DFT results

Q: What does transition-state theory on r2SCAN-D4//PBE0-D3(BJ) give for the gas-phase reaction Ni(acac)2 + H2 → NiH(acac) + Hacac (acac: acetylacetonato) (remark: not checked against measurements; the saddle lies below the separated products; a ground state's spin is unsure; the program warned about an electronic state; the products need a change of spin; oxidative addition wasn't searched)?
A: The log10(k′/s⁻¹), with k′ the pseudo-first-order rate constant at 100 Pa co-reactant and 200 °C is -8.4, the log10(k′/s⁻¹), with k′ the pseudo-first-order rate constant at 100 Pa co-reactant and 300 °C is -6.1 and the log10(k′/s⁻¹), with k′ the pseudo-first-order rate constant at 100 Pa co-reactant and 400 °C is -4.5.

Task: estimate the transition-state theory on PBE0-D3(BJ) result for the gas-phase reaction Mo(NEtMe)6 + NH3 → Mo(NH2)(NEtMe)5 + HNEtMe (remark: not checked against measurements; the barrier from the reactants' complex may be much higher).
Answer: log10(k′/s⁻¹), with k′ the pseudo-first-order rate constant at 100 Pa co-reactant and 200 °C -28.1, log10(k′/s⁻¹), with k′ the pseudo-first-order rate constant at 100 Pa co-reactant and 300 °C -23.1 and log10(k′/s⁻¹), with k′ the pseudo-first-order rate constant at 100 Pa co-reactant and 400 °C -19.5

Task: estimate the transition-state theory on r2SCAN-D4//PBE0-D3(BJ) result for the gas-phase reaction Sb(OMe)3 + NH3 → Sb(NH2)(OMe)2 + MeOH (remark: not checked against measurements; the barrier from the reactants' complex may be much higher).
Answer: log10(k′/s⁻¹), with k′ the pseudo-first-order rate constant at 100 Pa co-reactant and 200 °C -2.4, log10(k′/s⁻¹), with k′ the pseudo-first-order rate constant at 100 Pa co-reactant and 300 °C -1.6 and log10(k′/s⁻¹), with k′ the pseudo-first-order rate constant at 100 Pa co-reactant and 400 °C -1.0

Q: What does transition-state theory on PBE0-D3(BJ) give for the gas-phase reaction Ta(OMe)5 + H2 → TaH(OMe)4 + MeOH (remark: not checked against measurements; the saddle lies below the separated products)?
A: The log10(k′/s⁻¹), with k′ the pseudo-first-order rate constant at 100 Pa co-reactant and 200 °C is -7.6, the log10(k′/s⁻¹), with k′ the pseudo-first-order rate constant at 100 Pa co-reactant and 300 °C is -5.7 and the log10(k′/s⁻¹), with k′ the pseudo-first-order rate constant at 100 Pa co-reactant and 400 °C is -4.4.

Q: What does transition-state theory on CCSD(T)//PBE0-D3(BJ) give for the gas-phase reaction SiH3(NsBu2) + NH3 → SiH2(NH2)(NsBu2) + H2 (remark: not checked against measurements; the barrier from the reactants' complex may be much higher)?
A: The log10(k′/s⁻¹), with k′ the pseudo-first-order rate constant at 100 Pa co-reactant and 200 °C is -16.2, the log10(k′/s⁻¹), with k′ the pseudo-first-order rate constant at 100 Pa co-reactant and 300 °C is -13.1 and the log10(k′/s⁻¹), with k′ the pseudo-first-order rate constant at 100 Pa co-reactant and 400 °C is -10.9.

Q: What does transition-state theory on CCSD(T)//PBE0-D3(BJ) give for the gas-phase reaction Si5H12 + H2O → Si(SiH3)3(OH) + SiH4 (remark: not checked against measurements; the barrier from the reactants' complex may be much higher)?
A: The log10(k′/s⁻¹), with k′ the pseudo-first-order rate constant at 100 Pa co-reactant and 200 °C is -17.8, the log10(k′/s⁻¹), with k′ the pseudo-first-order rate constant at 100 Pa co-reactant and 300 °C is -14.0 and the log10(k′/s⁻¹), with k′ the pseudo-first-order rate constant at 100 Pa co-reactant and 400 °C is -11.3.

Task: estimate the transition-state theory on PBE0-D3(BJ) result for the gas-phase reaction ZrCp(NMe2)3 + HF → ZrF(NMe2)3 + CpH (remark: not checked against measurements; the barrier from the reactants' complex may be much higher).
Answer: log10(k′/s⁻¹), with k′ the pseudo-first-order rate constant at 100 Pa co-reactant and 200 °C -0.6, log10(k′/s⁻¹), with k′ the pseudo-first-order rate constant at 100 Pa co-reactant and 300 °C 0.0 and log10(k′/s⁻¹), with k′ the pseudo-first-order rate constant at 100 Pa co-reactant and 400 °C 0.4

Task: estimate the transition-state theory on ωB97M(2)//PBE0-D3(BJ) result for the gas-phase reaction Ru(MeCp)(dmpd) + H2 → Ru(MeCp)H + Hdmpd (dmpd: 2,4-dimethylpentadienyl) (remark: not checked against measurements; the saddle lies below the separated products; oxidative addition wasn't searched).
Answer: log10(k′/s⁻¹), with k′ the pseudo-first-order rate constant at 100 Pa co-reactant and 200 °C -21.6, log10(k′/s⁻¹), with k′ the pseudo-first-order rate constant at 100 Pa co-reactant and 300 °C -15.7 and log10(k′/s⁻¹), with k′ the pseudo-first-order rate constant at 100 Pa co-reactant and 400 °C -11.7